First-principles data

At the DFT-PBE level, AgB2LiSi2 (P-3m1, no. 164) (P = 4.5 GPa) shows a (V − V0)/V0 of -5.418 %.

According to RPBE, CsCuO (I4/mmm, no. 139) (remark: doubtful: it includes the strain energy of another functional's geometry) has a formation energy per atom of -0.96 eV per atom.

According to DFT-r2SCAN, ordered Sn0.125Ge0.875 (Amm2, no. 38) has an atomic volume of 25.8 A^3/atom.

According to DFT-PBEsol, fcc elemental potassium (remark: doubtful) has a mean nearest-neighbour (NN) spacing of 4.648 Å, a lattice parameter a of 6.574 Å and a shortest interatomic distance involving K of 4.648 Å.

At the DFT-PBEsol level, epsilon-bismuth trioxide ((100)-plane biaxial strain: -0.5%) shows an elastic strain energy of 0.353 meV atom⁻¹ and a mean in-plane normal stress in the tension-positive convention of -0.484 GPa.

According to DFT-PBEsol, CuFeLi2O4 (I-4m2, no. 119) (uniaxial [001] strain of -1.5%) has a mean strain normal to the load axis of 0.485 %.

According to r²SCAN+D3(BJ)-ATM, PTaO4 (Cmcm) has a lowest ω_opt(Γ) (< 0 if imaginary) of -206.2 1/cm.

At the DFT-PBE level, a 2D slab of GeRhSnTe6V shows a magnetization M of 0.20 μB per atom.

According to HSE03, AlLu4NbO10 (Cc, no. 9) ((001)-plane biaxial strain: +1.5%) has a calculated electronic band gap of 4.83 eV.

At the DFT-PBE level, Hg6ZnSeTe6 (R3m) (-1% biaxial strain in the (0001) plane) shows a (0001) out-of-plane strain of 0.734 %.

According to MACE-MPA-0 (machine-learned potential), Co3Ni4Si4 (P3m1, no. 156) has an atomic volume of 11.4 A^3/atom.

At the PET-OMat-S (machine-learned potential) level, MoSi4Ti3 (Pmmm, no. 47) ((010)-plane biaxial strain: -0.75%) shows an elastic strain energy of 1.549 meV atom⁻¹ and a mean in-plane normal stress in the tension-positive convention of -2.301 GPa.

At the DFT-PBEsol level, Ba2ZrTiO6 (Fm-3m) (+1.6% biaxial strain in the (110) plane) shows an elastic strain energy of 6.719 meV atom⁻¹ and a mean in-plane normal stress in the tension-positive convention of 5.130 GPa.

At the DFT-PBEsol level, HgMg2S4Zn (Cm, no. 8) shows a formation energy per atom of -0.91 eV per atom.

According to DFT-PBE, AlGaN2 (R3m) has an atomic volume of 11.2 A^3/atom.

At the DFT-r2SCAN level, Cu2O2Sr (I41/amd, no. 141) ((110)-plane biaxial strain: -1%) shows a (110) out-of-plane strain of 1.397 %.

According to GFN1-xTB (tight binding), SnSi3C4 (P-43m) (at 4 GPa) has an atomic volume of 11.5 A^3/atom.

According to DFT (LDA), magnesium silicon nitride (R3m, no. 160) has an elastic modulus C33 of 369.9 GPa and an elastic modulus C44 of 59.11 GPa.

At the PW91 level, AlInO3 (R3c, no. 161) shows a calculated direct gap Eg,dir of 2.291 eV.

According to PW91, Co2In (P63/mmc, no. 194) (P = 16 GPa) has a magnetization M of 0.60 μB per atom.

According to PET-MAD-S 1.6 (machine-learned potential), MgS6Se2Zn7 (P3m1, no. 156) has an atomic volume of 20.7 A^3/atom.

According to Stillinger-Weber (force field), HgSe2Te4Zn5 (P3m1, no. 156) has a lowest ω_opt(Γ) (< 0 if imaginary) of 27.75 1/cm.

At the DFT-PBE level, L12 Ir3Zr (Pm-3m, no. 221) ((001) biaxial strain, ε∥ = +1%, ε⊥ = 0) shows a calculated electronic band gap of 0.00 eV.

According to DFT (LDA), t-elemental selenium (sheared by +6.75% between the [1-100] and [0001] axes) has an elastic strain energy of 13.87 meV atom⁻¹ and a shear stress τ of 2.656 GPa.

According to PBE+D3(BJ), 3R-tungsten(IV) sulfide (sheared by +1.2% between the [1-100] and [0001] axes) has a mean nearest-neighbour (NN) spacing of 2.407 Å, a distance from sulfur to the closest atom in its first coordination shell of 2.406 Å and a d_max from S to its first coordination shell of 2.409 Å.

At the DFT-PBE level, NiAu (P4/mmm) (spins alternating (001) planes) shows a density ρ of 14.81 g/cm^3 and a mean nearest-neighbour (NN) spacing of 2.651 Å.

According to PET-OMAD-S (machine-learned potential), barium monogermanide (P63/mmc, no. 194) (NiAs-type before relaxation) has a formation energy per atom of -0.08 eV per atom.

According to DFT-PBE, Pb3S6W (Fm-3m, no. 225) (remark: doubtful) has a DOS near EF (about ±0.2 eV) of 0.268 states/eV per atom.

At the DFT-PBEsol level, YSc2InN4 (I4/mmm) (-1.6% uniaxial strain along [110]) (remark: doubtful) shows a harmonic mean of the directional hole effective masses of 0.420 m_e.

At the EAM (force field) level, Co5Fe4Ni (P4/mmm, no. 123) shows an atomic volume of 11.3 A^3/atom.

According to DFT-PBEsol, CoRuSi2 (P4/mmm, no. 123) has an orientationally averaged ρλ figure of merit of 12.40 10⁻¹⁶ Ω m², a basal-plane ρλ of 9.889 10⁻¹⁶ Ω m², a ρ0 × λ (∥ c) of 25.26 10⁻¹⁶ Ω m², a Poisson's ratio νH in the Hill approximation of 0.343, a longitudinal acoustic velocity (polycrystalline average) of 6.923 km s⁻¹ and a speed of sound (shear waves, polycrystal) of 3.388 km s⁻¹.

According to DFT-PBEsol, paraelectric hexagonal GaO3Y has a static εr of 24.8.